Task: estimate the r²SCAN result for NiThSi [I41md].
Answer: reflectivity for light of wavelength 450 nm 49 %, reflectivity for light of wavelength 550 nm 53 %, reflectivity for light of wavelength 633 nm 51 % and reflectivity for light of wavelength 650 nm 51 %

Task: estimate the r²SCAN result for CrTaTi [Imma].
Answer: reflectivity for light of wavelength 450 nm 55 %, reflectivity for light of wavelength 550 nm 60 %, reflectivity for light of wavelength 633 nm 63 % and reflectivity for light of wavelength 650 nm 64 %